Simulation summary

Mg2NbCu3 (space group P4/mmm) / DFT-r2SCAN / ρλ product along [001]: 27.79 10⁻¹⁶ Ω m²
tetragonal ScZrZn (space group P4/nmm, no. 129), at the lattice parameters of ScZrAl / DFT-PBEsol / ρλ product along [001]: 22.26 10⁻¹⁶ Ω m²
Mg2Ge (space group P4/nmm) / DFT-PBEsol / ρλ product along [001]: 34.65 10⁻¹⁶ Ω m²
tetragonal LaRuRhAs2 (space group I-4m2, no. 119), at the lattice parameters of CaRuRhAs2 / DFT-PBEsol / ρλ product along [001]: 11.27 10⁻¹⁶ Ω m²
hexagonal TiRhGe (space group P63/mmc, no. 194) / DFT-r2SCAN / ρλ product along [001]: 4.311 10⁻¹⁶ Ω m²
trigonal In5Cu (space group P-3m1, no. 164) / DFT-PBEsol / ρλ product along [001]: 7.463 10⁻¹⁶ Ω m²
tetragonal Mg2YAg3 (space group P4/mmm, no. 123), at the lattice parameters of Mg2YPd3 / DFT-PBEsol / ρλ product along [001]: 13.75 10⁻¹⁶ Ω m²
trigonal SrScZn2Ga2 (space group P-3m1, no. 164), at the lattice parameters of SrYZn2Ga2 / DFT-r2SCAN / ρλ product along [001]: 30.09 10⁻¹⁶ Ω m²
HfZr2Ru3 (space group P4/mmm) / DFT-r2SCAN / ρλ product along [001]: 21.13 10⁻¹⁶ Ω m²
LaRu2GeSi (space group I4mm), on the lattice of LaCo2GeSi / DFT-PBEsol / ρλ product along [001]: 8.363 10⁻¹⁶ Ω m²
LaPtGe2Si (space group I4mm) / DFT-r2SCAN / ρλ product along [001]: 40.28 10⁻¹⁶ Ω m²
rhombohedral YPt2Al (space group R-3m, no. 166) / DFT-PBEsol (remark: doubtful) / ρλ product along [001]: 15.66 10⁻¹⁶ Ω m²
tetragonal Ru4GeSi (space group P4/mmm, no. 123) / DFT-r2SCAN / ρλ product along [001]: 5.873 10⁻¹⁶ Ω m²
tetragonal V3Mo2Ru (space group P4/mmm, no. 123) / DFT-r2SCAN / ρλ product along [001]: 8.854 10⁻¹⁶ Ω m²
hexagonal ScHf3Nb2 (space group P-62m, no. 189) / DFT-r2SCAN / ρλ product along [001]: 14.25 10⁻¹⁶ Ω m²
tetragonal Mo2Ru3 (space group I4/mmm, no. 139), at the lattice parameters of V2Ru3 / DFT-PBEsol / ρλ product along [001]: 14.39 10⁻¹⁶ Ω m²
tetragonal BaPd2P2 (space group P4/mmm, no. 123), at the lattice parameters of CaPd2P2 / DFT-r2SCAN / ρλ product along [001]: 18.93 10⁻¹⁶ Ω m²
rhombohedral YPdAu4 (space group R3m, no. 160) / DFT-PBEsol / ρλ product along [001]: 18.43 10⁻¹⁶ Ω m²
hexagonal MgTi5 (space group P-6m2, no. 187) / DFT-r2SCAN / ρλ product along [001]: 64.32 10⁻¹⁶ Ω m²
tetragonal Zr2AuCu (space group P4/mmm, no. 123) / DFT-r2SCAN / ρλ product along [001]: 9.011 10⁻¹⁶ Ω m²
trigonal Y3Sb2S (space group P-3m1, no. 164) / DFT-r2SCAN / ρλ product along [001]: 52.29 10⁻¹⁶ Ω m²
tetragonal MgCu (space group P4/mmm, no. 123) / DFT-r2SCAN / ρλ product along [001]: 8.329 10⁻¹⁶ Ω m²
BaAu3Si (space group R3m) / DFT-r2SCAN / ρλ product along [001]: 17.83 10⁻¹⁶ Ω m² / E − E(I4mm): -24.26 meV atom⁻¹
tetragonal Ti4GaGe (space group P4/mmm, no. 123) / DFT-r2SCAN / ρλ product along [001]: 49.24 10⁻¹⁶ Ω m²